r²SCAN run on orthorhombic Nb3V2Cr (space group Cmmm, orthorhombic), biaxially strained by +3.6% in the (001) plane, cell otherwise fixed finished: mean distance to the nearest neighbour = 2.721 Å, shortest distance from Nb to its first shell of neighbours = 2.719 Å, longest distance from Nb to its first shell of neighbours = 3.357 Å
mBEEF run on tetragonal LuInGa2N4 (space group I-4, tetragonal) finished: volume = 14 Å³ per atom